First-principles data

In₂O₃ in Ia-3, no. 206, bixbyite structure, uniaxial tension along [111], other stresses relaxed by DFT-r2SCAN => d(In–O) of the most stretched bond at tensile strain ε = 12.5% 2.689 angstrom, d(In–O) of the most stretched bond at tensile strain ε = 13.3% 2.763 angstrom, d(In–O) of the most stretched bond at tensile strain ε = 15% 2.932 angstrom, d(In–O) of the most stretched bond at tensile strain ε = 17.5% 3.215 angstrom